Computed values

[PBE] SrNi3As in P4/nmm: net magnetization = 0.0 μB/atom
[HSE06] Mg2TiGeO6 in R3: calculated minimum direct band gap = 4.868 eV
[PBEsol] CuBaH3 in Pm-3m: cell parameter a = 3.869 Å, density ρ = 5.844 g/cm3, ⟨dNN⟩ = 2.095 Å
[PBE] HgTe in P3221: enthalpy of formation = -0.1 eV/atom; vs lab value: HgTe (F-43m): formation enthalpy -33.9 kJ/mol, or -0.176 eV/atom (298 K)
[PBE] TiTaRu2 in P4/mmm: cell volume per atom = 15 Å³/atom
[PBE] high quartz (silicon(IV) oxide): total energy with respect to the C2221 structure = 9.43 meV per atom
[PBE] ordered Ge0.5Si0.5O2 in Cmmm, uniaxially strained by +1% along [100]: lowest optical phonon frequency at Γ (imaginary shown as negative) = 187.6 cm^-1, ε∞ (isotropic average) = 3.952
[PBE] cubic titanium(IV) carbide, uniaxially strained by +1% along [001]: N(E) within ~0.2 eV of EF = 0.152 states/eV per atom, ⟨vF⟩ = 5.608 10⁵ m/s, energy relative to the unstrained structure = 1.351 meV per atom, σ (uniaxial, tension positive) = 4.359 GPa
[LDA] Li2OsFeN6 in R-3: net magnetization = 0.0 μB/atom
[PBEsol] CuGa2SiN4 in P-6m2, (0001) plane strained biaxially by +0.75%: cell parameter a = 3.213 Å, c-axis lattice parameter = 9.301 Å, density ρ = 5.733 g/cm3, ⟨dNN⟩ = 1.902 Å, minimum first-shell distance around N = 1.855 Å, d_max from N to its first coordination shell = 1.951 Å
[PBE] Ca2Mg4AsBi3 in Cm: electron effective mass m* = 0.05 m₀
[r²SCAN+rVV10] CaSn2ZnO4 in P4mm: enthalpy of formation = -1.8 eV/atom